Calculated properties

Compound & System & Theory & Remark & Relative energy (polar Pca2_1 film = 0) [meV per formula unit] \\
\hline
monoclinic (P21/c) Hf0.5Zr0.5O2 with Ti on 12.5% of the cation sites & clamped to the polar phase's (111) plane at 0% biaxial strain, in its own lowest orientation, one quasi-random Hf14Zr14Ti4O64 cell & HSE06 on r²SCAN+rVV10 geometries & not checked against measurements; the monoclinic phase is strongly distorted & -13.9 \\
antipolar Pbca-HfO$_{2}$ with 3.12% of the host cations replaced by beryllium and 1.56% of the oxygen sites left vacant to compensate & polar-phase (111) in-plane lattice, ε$_{∥}$ = -2%, this phase in its lowest-energy epitaxial orientation, single quasirandom Hf$_{31}$BeO$_{63}$ supercell & LDA & not checked against measurements & -21.4 \\
t-HfO$_{2}$ (space group P42/nmc) with uncompensated vacancies on 3.12% of the O sublattice & Hf$_{32}$O$_{62}$ cell, energetically most favorable orientation of this phase when held to the polar phase's (111) plane at 0% equibiaxial strain & HSE06 on r²SCAN+rVV10 geometries & the same calculation in r2SCAN+rVV10 missed its lab check & 67.9 \\
Pca2₁ ZrO$_{2}$ with 3.12% Be on cation sites, compensated by vacancies on 1.56% of O sites & polar-phase (001) in-plane lattice, ε$_{∥}$ = 0%, this phase in its lowest-energy epitaxial orientation, single quasirandom Zr$_{31}$BeO$_{63}$ supercell & r2SCAN & not checked against measurements & 0.1 \\